DFT results

With a mean-field microkinetic model on rev-vdW-DF2 (worse than guessing on published processes), we obtain for thermal ALD of ruthenium films on Ru(0001) from Ru(CH2CHCHCH2)(CO)3, with N2O as the second reactant (doses: 10 Pa for 2 s then 100 Pa for 10 s, with 5 s purges) (remark: this model missed its lab check; the precursor already loosens a ligand as it lands; the model has no sink for the precursor's carbon, so any that stays limits growth; no sign that the precursor is stable; rests on which adsorbates are assumed to crowd each other; the precursor may go on decomposing, so the real window may end far lower; the film may be impure) a maximum deposition temperature within the ALD window, scanned from 50 to 400 °C of 400 °C.